When WSSe (P3m1) (P3m1 order with 33% unlike pairs) is calculated with RPA@r2SCAN, the energy per atom referenced to the P3m1-ordered phase with 13% unlike pairs is -1.201 meV/atom.